DFT results

Crystal & Space group & Functional & net magnetization [μB/atom] \\
\hline
AlLiS₄Si & I-4 & DFT-PBEsol & 0.00 \\